Simulation summary

[PBE0-D3(BJ)] gas-phase reaction V(NtBu)Cl3 → V(NtBu)Cl2 + Cl: V-Cl bond distance to the departing ligand in the reactant complex = 2.152 Å, total bond order to the leaving ligand (Wiberg-Mayer analysis) = 0.92, reciprocal of the compliance constant of the bond that breaks = 253 N/m, Bader charge of the leaving ligand in the reactant = -0.53 e, electronic dissociation energy with fragments kept at their geometries in the reactant = 369 kJ/mol